Relaxed structures from a DFT study of interstitial B at the C core of the 90° Shockley partial in SiC (F-43m)

They can include metastable forms and reference structures, such as a clean host or a free molecule. Learned potentials proposed many of the starting structures, and made any amorphous part.

The defect in the perfect supercell (BC288Si288, charge +1), relaxed in r2SCAN:
577
Lattice="16.0065 -15.0911 0 16.0065 15.0911 0 0 0 12.3218" pbc="T T T"
C 16.008 -13.199 0
Si 17.787 -12.575 0.001
C 12.453 -10.67 0.001
C 17.784 -10.688 0
Si 19.561 -10.066 0.001
Si 14.233 -10.048 0
C 8.891 -8.161 0
C 14.231 -8.166 0
C 19.561 -8.177 0.001
Si 21.336 -7.558 0.002
Si 10.671 -7.536 0
Si 16.009 -7.541 0
C 10.672 -5.654 0
C 16.011 -5.656 0
Si 7.112 -5.027 0
Si 12.451 -5.028 0
Si 17.788 -5.029 0
Si 23.124 -5.05 0.004
C 7.112 -3.143 0
C 12.452 -3.145 0
C 17.791 -3.143 -0.001
Si 3.555 -2.515 0
Si 8.892 -2.519 0
Si 14.231 -2.518 0
Si 19.565 -2.511 -0.001
C 3.554 -0.631 0
C 8.892 -0.635 0
C 14.231 -0.634 0
C 19.567 -0.625 0
C 30.237 -0.619 0
C 24.874 -0.514 0.043
Si 0.006 0.006 0.002
Si 5.333 -0.007 0
Si 10.672 -0.012 0
Si 16.008 -0.002 0
Si 21.34 0.013 0.002
Si 26.684 0.059 0.012
C 5.332 1.878 0
C 10.673 1.872 0.001
C 16.008 1.884 0
C 21.342 1.897 0.001
C 26.679 1.928 0.004
Si 7.111 2.497 0.001
Si 12.453 2.495 0.001
Si 17.785 2.517 0
Si 23.114 2.544 0.005
Si 28.464 2.543 0.002
C 7.109 4.381 0.001
C 12.454 4.38 0.004
C 17.784 4.403 0
C 23.117 4.423 0.001
Si 8.89 4.989 0.004
Si 14.229 5.019 0.001
Si 19.562 5.035 0
Si 24.897 5.049 0.001
C 8.89 6.873 0.004
C 14.226 6.909 0.001
C 19.561 6.921 0
Si 10.696 7.435 0.043
Si 16.006 7.543 0
Si 21.339 7.553 0
C 16.002 9.431 0
C 21.338 9.437 0
Si 17.783 10.061 0
C 17.78 11.947 0
Si 14.235 12.582 0.001
Si 24.84 -2.364 0.101
C 10.707 9.299 0.064
Si 15.12 -12.569 1.54
C 15.118 -10.684 1.54
C 20.452 -10.693 1.54
Si 16.896 -10.058 1.541
Si 11.561 -10.046 1.542
C 11.561 -8.164 1.541
C 16.897 -8.173 1.54
C 22.231 -8.182 1.539
Si 8.001 -7.536 1.541
Si 13.341 -7.54 1.54
Si 18.674 -7.547 1.541
C 8.001 -5.653 1.54
C 13.342 -5.656 1.54
C 18.678 -5.659 1.54
C 24.012 -5.671 1.538
Si 25.783 -5.05 1.54
Si 9.782 -5.028 1.54
Si 15.12 -5.03 1.54
Si 20.453 -5.032 1.54
C 4.442 -3.142 1.54
C 9.782 -3.144 1.54
C 15.122 -3.145 1.54
C 20.457 -3.143 1.538
C 25.787 -3.138 1.523
Si 6.223 -2.516 1.54
Si 11.562 -2.519 1.54
Si 16.898 -2.515 1.54
Si 22.227 -2.509 1.546
Si 27.567 -2.499 1.541
C 0.888 -0.627 1.541
C 6.223 -0.632 1.54
C 11.562 -0.635 1.541
C 16.898 -0.629 1.54
C 22.23 -0.618 1.544
C 27.564 -0.614 1.538
Si 2.668 0 1.541
Si 8.003 -0.009 1.541
Si 13.341 -0.01 1.54
Si 18.674 0.003 1.54
Si 29.348 0.013 1.541
C 2.667 1.886 1.541
C 8.003 1.876 1.541
C 13.342 1.875 1.542
C 18.675 1.889 1.54
C 29.345 1.897 1.539
Si 4.446 2.51 1.54
Si 9.783 2.495 1.543
Si 15.119 2.509 1.54
Si 20.45 2.524 1.541
Si 25.785 2.545 1.547
C 9.785 4.379 1.545
C 15.118 4.397 1.541
C 20.451 4.409 1.54
C 25.787 4.423 1.543
Si 6.223 5.019 1.54
Si 16.896 5.03 1.54
Si 22.227 5.046 1.542
C 16.894 6.917 1.54
C 22.228 6.928 1.541
Si 8.002 7.525 1.542
Si 13.344 7.532 1.545
Si 18.672 7.548 1.54
C 13.335 9.429 1.54
C 18.67 9.434 1.54
Si 15.117 10.06 1.541
Si 20.45 10.065 1.54
C 15.111 11.948 1.54
Si 16.895 12.579 1.54
Si 23.988 0.065 1.573
C 23.999 1.933 1.556
Si 11.57 4.987 1.555
C 11.579 6.862 1.57
Si 16.007 -15.087 3.081
C 16.006 -13.202 3.08
Si 17.785 -12.575 3.08
C 12.449 -10.682 3.08
C 17.785 -10.689 3.08
Si 14.229 -10.055 3.08
Si 19.564 -10.063 3.08
C 8.89 -8.163 3.081
C 14.229 -8.171 3.08
C 19.565 -8.176 3.08
Si 21.342 -7.55 3.081
Si 10.671 -7.538 3.081
Si 16.008 -7.544 3.081
C 10.671 -5.655 3.081
C 16.01 -5.659 3.08
C 21.345 -5.661 3.079
Si 7.112 -5.026 3.08
Si 12.451 -5.03 3.08
Si 17.787 -5.031 3.08
Si 23.12 -5.034 3.081
C 7.112 -3.142 3.08
C 12.452 -3.146 3.08
C 17.789 -3.144 3.08
C 23.123 -3.144 3.079
C 28.451 -3.14 3.077
Si 3.555 -2.513 3.08
Si 8.892 -2.518 3.081
Si 14.231 -2.52 3.08
Si 19.563 -2.513 3.081
Si 24.895 -2.507 3.087
C 3.555 -0.628 3.081
C 8.893 -0.633 3.081
C 14.232 -0.636 3.08
C 19.562 -0.627 3.081
C 24.896 -0.617 3.082
C 30.232 -0.624 3.08
Si 5.335 -0.002 3.08
Si 10.673 -0.01 3.081
Si 16.008 -0.003 3.08
Si 21.335 0.009 3.084
Si 26.675 0.015 3.083
C 5.335 1.884 3.08
C 10.674 1.874 3.082
C 16.009 1.883 3.08
C 21.339 1.895 3.082
C 26.675 1.899 3.08
Si 7.114 2.507 3.081
Si 12.455 2.495 3.085
Si 17.784 2.516 3.08
Si 23.11 2.545 3.09
Si 28.456 2.526 3.081
C 7.115 4.395 3.08
C 12.458 4.378 3.089
C 17.785 4.403 3.08
C 23.114 4.423 3.085
Si 8.894 5.016 3.081
Si 14.232 5.021 3.082
Si 19.561 5.036 3.08
Si 24.895 5.047 3.083
C 8.895 6.907 3.081
C 14.231 6.912 3.083
C 19.561 6.922 3.08
Si 10.674 7.53 3.085
Si 16.008 7.544 3.081
Si 21.338 7.555 3.08
C 10.671 9.428 3.079
C 16.003 9.432 3.08
C 21.338 9.439 3.08
Si 12.449 10.061 3.08
Si 17.783 10.063 3.08
C 17.78 11.949 3.08
Si 14.226 12.582 3.081
Si 15.117 -12.571 4.62
C 15.117 -10.686 4.62
C 20.453 -10.691 4.62
Si 11.559 -10.052 4.62
Si 16.896 -10.059 4.62
C 11.56 -8.168 4.62
C 16.898 -8.174 4.62
C 22.233 -8.178 4.62
Si 8 -7.535 4.62
Si 13.339 -7.542 4.62
Si 18.675 -7.547 4.62
C 8.001 -5.652 4.62
C 13.341 -5.658 4.62
C 18.678 -5.66 4.62
C 24.012 -5.663 4.62
Si 9.781 -5.027 4.62
Si 15.119 -5.031 4.62
Si 20.453 -5.032 4.62
Si 25.788 -5.034 4.62
C 4.443 -3.141 4.62
C 9.782 -3.144 4.62
C 15.121 -3.147 4.62
C 20.456 -3.144 4.62
C 25.789 -3.143 4.62
Si 6.223 -2.514 4.62
Si 11.562 -2.52 4.62
Si 16.897 -2.516 4.62
Si 22.229 -2.511 4.62
Si 27.567 -2.507 4.62
C 0.887 -0.627 4.62
C 6.224 -0.629 4.62
C 11.563 -0.636 4.62
C 16.897 -0.63 4.62
C 22.23 -0.624 4.62
C 27.564 -0.622 4.62
Si 2.667 0.001 4.62
Si 8.004 -0.005 4.62
Si 13.343 -0.012 4.62
Si 18.671 0.003 4.62
Si 24.004 0.014 4.62
Si 29.345 0.008 4.62
C 2.667 1.887 4.62
C 8.004 1.881 4.62
C 13.345 1.87 4.62
C 18.672 1.889 4.62
C 24.005 1.9 4.62
C 29.344 1.892 4.62
Si 4.446 2.513 4.62
Si 9.784 2.503 4.62
Si 15.12 2.508 4.62
Si 20.447 2.524 4.62
Si 25.784 2.529 4.62
C 9.785 4.392 4.62
C 15.121 4.396 4.62
C 20.449 4.409 4.62
C 25.786 4.413 4.62
Si 6.225 5.024 4.62
Si 11.565 5.014 4.62
Si 16.897 5.03 4.62
Si 22.224 5.051 4.62
C 11.564 6.908 4.62
C 16.896 6.917 4.62
C 22.226 6.931 4.62
Si 8.004 7.537 4.62
Si 13.341 7.542 4.62
Si 18.674 7.549 4.62
C 13.335 9.432 4.62
C 18.671 9.435 4.62
Si 15.116 10.062 4.62
Si 20.45 10.065 4.62
C 15.112 11.95 4.62
Si 16.894 12.579 4.62
Si 16.007 -15.087 6.16
C 16.006 -13.202 6.16
Si 17.785 -12.575 6.16
C 12.449 -10.682 6.16
C 17.785 -10.689 6.16
Si 14.229 -10.055 6.16
Si 19.564 -10.063 6.16
C 8.89 -8.163 6.159
C 14.229 -8.171 6.16
C 19.565 -8.176 6.161
Si 21.342 -7.55 6.16
Si 10.671 -7.538 6.16
Si 16.008 -7.544 6.16
C 10.671 -5.655 6.16
C 16.01 -5.659 6.161
C 21.345 -5.661 6.161
Si 7.112 -5.026 6.16
Si 12.451 -5.03 6.16
Si 17.787 -5.031 6.16
Si 23.12 -5.034 6.159
C 7.112 -3.142 6.16
C 12.452 -3.146 6.16
C 17.789 -3.144 6.161
C 23.123 -3.144 6.162
C 28.451 -3.14 6.164
Si 3.555 -2.513 6.161
Si 8.892 -2.518 6.16
Si 14.231 -2.52 6.161
Si 19.564 -2.513 6.16
Si 24.895 -2.507 6.154
C 3.555 -0.628 6.16
C 8.893 -0.633 6.16
C 14.232 -0.636 6.161
C 19.562 -0.627 6.16
C 24.896 -0.617 6.159
C 30.232 -0.624 6.161
Si 5.335 -0.002 6.16
Si 10.673 -0.01 6.159
Si 16.008 -0.003 6.161
Si 21.335 0.009 6.157
Si 26.675 0.015 6.158
C 5.335 1.884 6.16
C 10.674 1.874 6.158
C 16.009 1.883 6.161
C 21.339 1.895 6.159
C 26.675 1.899 6.16
Si 7.114 2.507 6.16
Si 12.455 2.495 6.156
Si 17.784 2.516 6.161
Si 23.11 2.545 6.151
Si 28.456 2.526 6.16
C 7.115 4.395 6.16
C 12.458 4.378 6.151
C 17.785 4.403 6.161
C 23.114 4.423 6.155
Si 8.894 5.016 6.159
Si 14.232 5.021 6.158
Si 19.561 5.036 6.161
Si 24.895 5.047 6.158
C 8.895 6.907 6.16
C 14.231 6.912 6.157
C 19.561 6.922 6.161
Si 10.674 7.53 6.156
Si 16.008 7.544 6.159
Si 21.338 7.555 6.161
C 10.671 9.428 6.162
C 16.003 9.432 6.16
C 21.338 9.439 6.161
Si 12.449 10.061 6.161
Si 17.783 10.063 6.16
C 17.78 11.949 6.161
Si 14.226 12.582 6.16
Si 15.12 -12.569 7.7
C 15.118 -10.684 7.701
C 20.452 -10.693 7.701
Si 16.896 -10.058 7.7
Si 11.561 -10.046 7.699
C 11.561 -8.164 7.7
C 16.897 -8.173 7.7
C 22.231 -8.183 7.702
Si 8.001 -7.536 7.7
Si 13.341 -7.54 7.7
Si 18.674 -7.547 7.7
C 8.001 -5.653 7.7
C 13.342 -5.656 7.701
C 18.678 -5.659 7.701
C 24.012 -5.671 7.702
Si 25.783 -5.05 7.701
Si 9.782 -5.028 7.7
Si 15.12 -5.03 7.701
Si 20.453 -5.032 7.7
C 4.442 -3.142 7.701
C 9.782 -3.144 7.7
C 15.122 -3.145 7.701
C 20.457 -3.143 7.702
C 25.787 -3.138 7.718
Si 6.223 -2.516 7.7
Si 11.562 -2.519 7.7
Si 16.898 -2.515 7.701
Si 22.227 -2.509 7.695
Si 27.567 -2.499 7.7
C 0.888 -0.627 7.7
C 6.223 -0.632 7.7
C 11.562 -0.635 7.7
C 16.898 -0.629 7.701
C 22.23 -0.618 7.697
C 27.564 -0.614 7.703
Si 2.668 0 7.7
Si 8.003 -0.009 7.7
Si 13.341 -0.01 7.7
Si 18.674 0.003 7.701
Si 29.348 0.013 7.7
Si 23.988 0.065 7.668
C 2.667 1.886 7.7
C 8.003 1.876 7.699
C 13.342 1.875 7.699
C 18.675 1.889 7.701
C 23.999 1.933 7.685
C 29.345 1.897 7.702
Si 4.446 2.51 7.7
Si 9.783 2.495 7.698
Si 15.119 2.509 7.7
Si 20.45 2.524 7.7
Si 25.785 2.545 7.694
C 9.785 4.379 7.696
C 15.118 4.397 7.7
C 20.451 4.409 7.7
C 25.787 4.423 7.698
Si 6.223 5.019 7.7
Si 11.57 4.987 7.686
Si 16.896 5.029 7.701
Si 22.227 5.046 7.699
C 11.579 6.862 7.67
C 16.894 6.917 7.701
C 22.228 6.928 7.7
Si 8.002 7.525 7.699
Si 13.344 7.532 7.696
Si 18.672 7.548 7.701
C 13.335 9.429 7.701
C 18.67 9.434 7.701
Si 15.117 10.059 7.7
Si 20.45 10.065 7.701
C 15.111 11.948 7.701
Si 16.895 12.579 7.701
Si 24.84 -2.365 9.14
C 16.008 -13.199 9.241
Si 17.787 -12.575 9.24
C 12.453 -10.67 9.24
C 17.784 -10.688 9.24
Si 19.561 -10.066 9.24
Si 14.233 -10.048 9.241
C 8.891 -8.161 9.24
C 14.231 -8.166 9.241
C 19.561 -8.177 9.24
Si 21.336 -7.558 9.239
Si 10.671 -7.536 9.241
Si 16.009 -7.541 9.241
C 10.672 -5.654 9.241
C 16.011 -5.656 9.241
C 21.346 -5.662 9.242
Si 7.112 -5.027 9.241
Si 12.451 -5.028 9.241
Si 17.788 -5.029 9.241
Si 23.124 -5.05 9.236
C 7.112 -3.143 9.241
C 12.452 -3.145 9.241
C 17.791 -3.143 9.242
C 23.138 -3.138 9.249
Si 3.555 -2.515 9.241
Si 8.892 -2.519 9.241
Si 14.231 -2.518 9.241
Si 19.565 -2.511 9.242
C 3.554 -0.631 9.241
C 8.892 -0.635 9.241
C 14.231 -0.634 9.241
C 19.567 -0.625 9.241
C 30.237 -0.619 9.241
C 24.874 -0.514 9.198
Si 0.006 0.006 9.239
Si 5.333 -0.007 9.241
Si 10.672 -0.012 9.24
Si 16.008 -0.002 9.241
Si 21.34 0.013 9.239
Si 26.684 0.059 9.229
C 5.332 1.878 9.241
C 10.673 1.872 9.24
C 16.008 1.884 9.241
C 21.342 1.897 9.24
C 26.679 1.928 9.237
Si 7.111 2.497 9.24
Si 12.453 2.495 9.24
Si 17.785 2.517 9.241
Si 23.114 2.544 9.236
Si 28.464 2.543 9.239
C 7.109 4.38 9.24
C 12.454 4.38 9.237
C 17.784 4.403 9.241
C 23.117 4.423 9.239
Si 8.89 4.989 9.237
Si 14.229 5.019 9.24
Si 19.562 5.035 9.241
Si 24.897 5.049 9.24
C 8.89 6.873 9.237
C 14.227 6.909 9.24
C 19.561 6.921 9.241
Si 10.697 7.434 9.197
Si 16.006 7.543 9.241
Si 21.339 7.553 9.241
C 10.707 9.298 9.177
C 16.002 9.431 9.241
C 21.338 9.437 9.241
Si 12.451 10.041 9.245
Si 17.783 10.061 9.241
C 17.78 11.947 9.241
Si 14.235 12.582 9.24
C 28.439 -3.139 9.25
Si 15.132 -12.552 10.781
C 15.125 -10.672 10.781
C 20.44 -10.709 10.781
Si 16.901 -10.053 10.781
Si 11.563 -10.043 10.781
C 11.562 -8.162 10.781
C 16.9 -8.168 10.781
C 22.196 -8.228 10.781
Si 8.001 -7.535 10.781
Si 13.341 -7.538 10.781
Si 18.675 -7.544 10.781
C 23.938 -5.792 10.781
C 8.002 -5.653 10.781
C 13.342 -5.655 10.781
C 18.68 -5.657 10.781
Si 25.789 -5.607 10.781
Si 9.782 -5.028 10.781
Si 15.12 -5.029 10.781
Si 20.455 -5.029 10.781
B 25.79 -3.819 10.782
C 4.442 -3.143 10.781
C 9.782 -3.144 10.781
C 15.122 -3.144 10.781
C 20.462 -3.14 10.781
Si 6.222 -2.517 10.781
Si 11.562 -2.519 10.781
Si 16.898 -2.514 10.781
Si 22.231 -2.499 10.781
C 25.787 -2.482 10.781
Si 27.683 -2.365 10.781
C 0.887 -0.629 10.781
C 6.222 -0.633 10.781
C 11.562 -0.635 10.781
C 16.899 -0.629 10.781
C 22.235 -0.615 10.781
C 27.616 -0.515 10.781
Si 2.666 -0.003 10.781
Si 8.002 -0.011 10.781
Si 13.341 -0.009 10.781
Si 18.675 0.004 10.781
Si 23.995 0.059 10.781
Si 29.385 0.063 10.781
C 2.663 1.881 10.781
C 8.001 1.873 10.781
C 13.342 1.875 10.781
C 18.675 1.889 10.781
C 24.005 1.928 10.781
C 29.364 1.931 10.781
Si 4.44 2.501 10.781
Si 9.782 2.491 10.781
Si 15.118 2.509 10.781
Si 20.451 2.524 10.781
Si 25.788 2.549 10.781
C 9.782 4.375 10.781
C 15.117 4.396 10.781
C 20.452 4.409 10.781
C 25.788 4.425 10.781
Si 6.207 4.989 10.781
Si 11.566 4.989 10.781
Si 16.895 5.029 10.781
Si 22.228 5.046 10.781
C 11.565 6.873 10.781
C 16.893 6.916 10.781
C 22.228 6.928 10.781
Si 7.953 7.435 10.781
Si 13.341 7.526 10.781
Si 18.672 7.548 10.781
C 13.334 9.421 10.781
C 18.67 9.434 10.781
Si 15.117 10.058 10.781
Si 20.45 10.063 10.781
C 15.112 11.947 10.781
Si 16.896 12.577 10.781
C 21.346 -5.662 12.32
C 23.138 -3.138 12.313
C 28.439 -3.139 12.313
Si 12.451 10.041 12.317
